Computed values

Q: What does DFT-r2SCAN give for Lu2UO6 (space group Immm)?
A: The κph,a (300 K, r2SCAN BTE) is 8.14 W/(m·K), the component of the lattice thermal conductivity tensor along b at 300 K (DFT-r2SCAN, BTE) is 8.48 W/(m·K), the phonon thermal conductivity along the c axis at 300 K from r2SCAN Boltzmann transport calculations is 8.19 W/(m·K), the phonon mean free path at 50% cumulative lattice thermal conductivity at 300 K (BTE, r2SCAN) is 24.5 nm, the κL (avg., isotopically pure, 300 K, r2SCAN-BTE) is 8.27 W/(m·K) and the four-phonon (4ph) share of scattering among the phonons responsible for heat transport at 300 K from the Peierls–Boltzmann equation in r2SCAN is 4.9 %.

Q: What does DFT-r2SCAN give for AgMgInSe3 (space group Cm)?
A: The κph,a (300 K, r2SCAN BTE) is 1.32 W/(m·K), the component of the lattice thermal conductivity tensor along b at 300 K (DFT-r2SCAN, BTE) is 1.79 W/(m·K), the phonon thermal conductivity along the c axis at 300 K from r2SCAN Boltzmann transport calculations is 1.25 W/(m·K), the phonon mean free path at 50% cumulative lattice thermal conductivity at 300 K (BTE, r2SCAN) is 39.7 nm, the κL (avg., isotopically pure, 300 K, r2SCAN-BTE) is 1.47 W/(m·K) and the four-phonon (4ph) share of scattering among the phonons responsible for heat transport at 300 K from the Peierls–Boltzmann equation in r2SCAN is 34.3 %.

Task: estimate the r2SCAN+rVV10 result for K3AsSe3 (space group P2_13).
Answer: κph,a (300 K, r2SCAN BTE) 0.35 W/(m·K), component of the lattice thermal conductivity tensor along b at 300 K (DFT-r2SCAN, BTE) 0.35 W/(m·K), phonon thermal conductivity along the c axis at 300 K from r2SCAN Boltzmann transport calculations 0.35 W/(m·K), phonon mean free path at 50% cumulative lattice thermal conductivity at 300 K (BTE, r2SCAN) 10.7 nm, κL (avg., isotopically pure, 300 K, r2SCAN-BTE) 0.35 W/(m·K) and four-phonon (4ph) share of scattering among the phonons responsible for heat transport at 300 K from the Peierls–Boltzmann equation in r2SCAN 11.6 %

Q: What does DFT-r2SCAN give for ordered Mg0.875Cd0.0625Zn0.0625O (space group P4/mmm)?
A: The κph,a (300 K, r2SCAN BTE) is 15.60 W/(m·K), the component of the lattice thermal conductivity tensor along b at 300 K (DFT-r2SCAN, BTE) is 15.60 W/(m·K), the phonon thermal conductivity along the c axis at 300 K from r2SCAN Boltzmann transport calculations is 15.94 W/(m·K), the phonon mean free path at 50% cumulative lattice thermal conductivity at 300 K (BTE, r2SCAN) is 163.5 nm, the κL (avg., isotopically pure, 300 K, r2SCAN-BTE) is 16.21 W/(m·K) and the four-phonon (4ph) share of scattering among the phonons responsible for heat transport at 300 K from the Peierls–Boltzmann equation in r2SCAN is 4.5 %.

Task: estimate the r2SCAN+rVV10 result for ZnInAlS4 (space group I-4).
Answer: κph,a (300 K, r2SCAN BTE) 9.23 W/(m·K), component of the lattice thermal conductivity tensor along b at 300 K (DFT-r2SCAN, BTE) 9.23 W/(m·K), phonon thermal conductivity along the c axis at 300 K from r2SCAN Boltzmann transport calculations 10.43 W/(m·K), phonon mean free path at 50% cumulative lattice thermal conductivity at 300 K (BTE, r2SCAN) 139.6 nm, κL (avg., isotopically pure, 300 K, r2SCAN-BTE) 9.77 W/(m·K) and four-phonon (4ph) share of scattering among the phonons responsible for heat transport at 300 K from the Peierls–Boltzmann equation in r2SCAN 8.5 %

Task: estimate the DFT-r2SCAN result for MgZn3Te4 (space group P-43m).
Answer: κph,a (300 K, r2SCAN BTE) 11.94 W/(m·K), component of the lattice thermal conductivity tensor along b at 300 K (DFT-r2SCAN, BTE) 11.94 W/(m·K), phonon thermal conductivity along the c axis at 300 K from r2SCAN Boltzmann transport calculations 11.94 W/(m·K), phonon mean free path at 50% cumulative lattice thermal conductivity at 300 K (BTE, r2SCAN) 290.5 nm, κL (avg., isotopically pure, 300 K, r2SCAN-BTE) 12.32 W/(m·K) and four-phonon (4ph) share of scattering among the phonons responsible for heat transport at 300 K from the Peierls–Boltzmann equation in r2SCAN 17.9 %

Task: estimate the DFT-r2SCAN result for La6UO12 (space group R-3).
Answer: κph,a (300 K, r2SCAN BTE) 4.13 W/(m·K), component of the lattice thermal conductivity tensor along b at 300 K (DFT-r2SCAN, BTE) 4.13 W/(m·K), phonon thermal conductivity along the c axis at 300 K from r2SCAN Boltzmann transport calculations 5.01 W/(m·K), phonon mean free path at 50% cumulative lattice thermal conductivity at 300 K (BTE, r2SCAN) 44.4 nm, κL (avg., isotopically pure, 300 K, r2SCAN-BTE) 4.42 W/(m·K) and four-phonon (4ph) share of scattering among the phonons responsible for heat transport at 300 K from the Peierls–Boltzmann equation in r2SCAN 5.4 %

Task: estimate the DFT-r2SCAN result for Ag2ZnIn2S5 (space group Cm).
Answer: κph,a (300 K, r2SCAN BTE) 1.23 W/(m·K), component of the lattice thermal conductivity tensor along b at 300 K (DFT-r2SCAN, BTE) 1.88 W/(m·K), phonon thermal conductivity along the c axis at 300 K from r2SCAN Boltzmann transport calculations 0.99 W/(m·K), phonon mean free path at 50% cumulative lattice thermal conductivity at 300 K (BTE, r2SCAN) 19.7 nm, κL (avg., isotopically pure, 300 K, r2SCAN-BTE) 1.39 W/(m·K) and four-phonon (4ph) share of scattering among the phonons responsible for heat transport at 300 K from the Peierls–Boltzmann equation in r2SCAN 30.8 %

Task: estimate the r2SCAN+rVV10 result for US2O9 (space group P-1).
Answer: κph,a (300 K, r2SCAN BTE) 1.25 W/(m·K), component of the lattice thermal conductivity tensor along b at 300 K (DFT-r2SCAN, BTE) 1.27 W/(m·K), phonon thermal conductivity along the c axis at 300 K from r2SCAN Boltzmann transport calculations 1.49 W/(m·K), phonon mean free path at 50% cumulative lattice thermal conductivity at 300 K (BTE, r2SCAN) 14.4 nm, κL (avg., isotopically pure, 300 K, r2SCAN-BTE) 1.34 W/(m·K) and four-phonon (4ph) share of scattering among the phonons responsible for heat transport at 300 K from the Peierls–Boltzmann equation in r2SCAN 34.2 %

Q: What does r2SCAN+rVV10 give for MgHgTe2 (space group R3m)?
A: The κph,a (300 K, r2SCAN BTE) is 1.75 W/(m·K), the component of the lattice thermal conductivity tensor along b at 300 K (DFT-r2SCAN, BTE) is 1.75 W/(m·K), the phonon thermal conductivity along the c axis at 300 K from r2SCAN Boltzmann transport calculations is 1.05 W/(m·K), the phonon mean free path at 50% cumulative lattice thermal conductivity at 300 K (BTE, r2SCAN) is 15.6 nm, the κL (avg., isotopically pure, 300 K, r2SCAN-BTE) is 1.53 W/(m·K) and the four-phonon (4ph) share of scattering among the phonons responsible for heat transport at 300 K from the Peierls–Boltzmann equation in r2SCAN is 34.8 %.